Compound	Symmetry	Case	Functional	Remark	Result
CsLiZnF<sub>6</sub>	P312	+4.5% shear strain between [11-20] and [1-100]	r²SCAN	doubtful: two programs disagree under PBEsol	shortest distance from Zn to its first shell of neighbours 1.872 Å
ZnTeO<sub>4</sub>	P2/c	-	HSE06	-	shortest distance from Zn to its first shell of neighbours 1.999 Å; longest distance from Zn to its first shell of neighbours 2.206 Å
Zn<sub>3</sub>PI<sub>3</sub>	Pm	-	r²SCAN	-	shortest distance from Zn to its first shell of neighbours 2.295 Å; longest distance from Zn to its first shell of neighbours 2.314 Å
Cd<sub>2</sub>Zn<sub>2</sub>Se<sub>3</sub>Te	Pm	-	HSE06	-	shortest distance from Zn to its first shell of neighbours 2.467 Å; longest distance from Zn to its first shell of neighbours 2.688 Å